DFT results

ScRhIrSi2 (I-4m2) by r²SCAN => Im ε_inter at ħω = 0.5 eV 33, Im ε_inter at ħω = 0.75 eV 30, Im ε_inter at ħω = 1 eV 28, Im ε_inter at ħω = 1.25 eV 21, Im ε_inter at ħω = 1.5 eV 22, Im ε_inter at ħω = 2 eV 16